Calculated properties

1. BiBr6Rb3 (P42/m): r2SCAN+rVV10 calculated band gap 3.7 eV